Computed values

formula & symmetry & case & theory & remark & result \\
\hline
bixbyite In2O3 & Ia-3 & Ge on In's site, S6-symmetric In site, charge +1, no free-carrier scattering, 1e20 defects/cm³ & HSE06 (partly with r²SCAN force constants) + T-matrix and Boltzmann transport & the same calculation in r2SCAN missed its lab check on dopants that give free carriers & lattice thermal conductivity at 300 K (with only the defect's mass change) 12.6 W/(m K) \\
Ir$_{80}$P$_{20}$ in amorphous form & - & prepared by the melt-quenching technique & PBEsol & a learned potential made the glass & shortest distance from P to the nearest P 2.72 Å; shortest distance from P to the nearest Ir 2.21 Å; shortest distance from Ir to the nearest Ir 2.47 Å \\
orthorhombic TiSi (titanium monosilicide) & Pnma, #62 & anti-site disordering, long-range atomic order 0.90, ordered limit 1, random limit 0 & PBEsol & - & typical distance from Si to the nearest Si 2.39 Å; typical distance from Si to the nearest Ti 2.54 Å; typical distance from Ti to the nearest Ti 3.10 Å \\
aqueous conversion of [Co(C3H6NO2)(H2O)4]⁺ (octahedral, quartet, ligand bound by 1 amine N and 1 carboxyl O) to [Co(C3H6NO2)(H2O)3]⁺ (trigonal bipyramidal, quartet, ligand bound by 1 amine N and 1 carboxyl O) & - & balanced by liquid water; ligand, in any protonation state: L-alaninate & PBE0-D3(BJ)/SMD//B3LYP-D4 with no outer waters & not checked against measurements & standard Gibbs energy change at 25 °C 13.4 kJ/mol \\
the aqueous conversion of [Hg(C2H8N2)(H2O)3]²⁺ (distorted square pyramidal, singlet, ligand bound by 2 amine N) to [Hg(C2H9N2)(OH)(H2O)]²⁺ (T-shaped, singlet, ligand bound by 1 amine N, protonated at amine N) & - & balanced by liquid water; ligand, in any protonation state: ethylenediamine & LC-ωPBE-D3(BJ)/SMD//B3LYP-D4 with no outer waters & not checked against measurements & standard Gibbs energy change at 25 °C -19.3 kJ/mol \\
H_i defect in amorphous In-Zn oxide, cation ratio In:Zn = 1:2 & - & mean over 5 sites with 1 In and 2 Zn nearby & HSE06 & a learned potential made the glass; probably too shallow; leaves out levels buried in the valence band; some of its traps are shallow in r2SCAN, and may ionise in a larger cell & filled Kohn-Sham level of H relative to the conduction band minimum (charge -1) -1.43 eV \\
layered hexagonal (held flat) AlN with In on 8.33% of the cation sites & - & clamped to the wurtzite phase's (0001) plane at +1% biaxial strain, one quasi-random Al44In4N48 cell & HSE06 on r²SCAN+rVV10 geometries & this method missed its lab check & calculated band gap (counting any defect levels) 4.18 eV \\
α-Al2O3 & R-3c & interstitial C, net spin 0 μB at charge 0 and 1 μB at charge -1 & HISS & a lower electronic state was found; such values missed their lab check & emission width at 0 K (electron capture at charge 0) 0.76 eV; emission width at 0 K (hole capture at charge -1) 0.80 eV \\